{"formula": "Ac4Cd4AsP3O4", "sg": "I4mm, #107", "xc": "DFT-HSE06", "remark": "doubtful: it includes the strain energy of another functional's geometry", "energy of mixing ΔE_mix (reference states: AcCdPO and AcCdAsO, both in space group P4/nmm) [meV atom⁻¹]": 0.904}